With DFT-r2SCAN, we obtain for LuNi$_2$Ge$_2$ (I4/mmm) a volumetric mass density of 9.43 g cm⁻³, a decomposition energy (negative if stable) of -27 meV/atom, a cohesive energy of the solid of 4.93 eV per atom and a DOS at the Fermi level of 0.59 per eV per atom.
With r2SCAN+rVV10, we obtain for Ti2Ni2SnSb (R3m) a V/N of 17.0 A^3/atom.
Calculations on YBiO$_2$Br$_2$ (Pmma) with DFT-HSE06 yield a computed minimum vertical gap between the valence and conduction bands of 4.89 eV.
With DFT-HSE06, we obtain for delafossite YCuO$_2$ (R$\bar{3}$m) a computed minimum vertical gap between the valence and conduction bands of 4.02 eV.